First-principles data

We ran HSE06 on Li2TiN2 in P-3m1 and found that its calculated minimum direct band gap is 2.59 eV.

We ran r2SCAN on Mn4N3 in #139 and found that its volume per atom is 10.1 Å³/atom.

When Sr2GeO4 in P21/c is calculated with HSE06, the volume per atom is 15.0 Å³/atom.

When Cs on Mg's site in MgO2 in Pa-3 is calculated with r2SCAN, against HSE06's band edges, the energy of the defect's acceptor level (E_VBM = 0) is 2.17 eV, the distance of the deepest charge transition level from the closer band edge is 2.17 eV, the defect emission peak energy is 2.89 eV and the classical capture barrier is 1.62 eV.

We ran r2SCAN on CaNbN2 in #141 and found that its E_form is -1.21 eV atom⁻¹.

When ScRuGe2 in Pbam is calculated with r2SCAN, the volume per atom is 16.3 Å³/atom.

We ran r2SCAN+rVV10 on Cu2HgGeTeSe3(110) surface in #8 and found that its γ_surf is 0.50 J/m^2.

When Ba8Sr8Ti15GeO48 in #44 is calculated with r2SCANh, the calculated E_gap with SO coupling is 3.13 eV, the density is 5.68 g/cc and the formation energy with respect to competing phases is 17 meV atom⁻¹.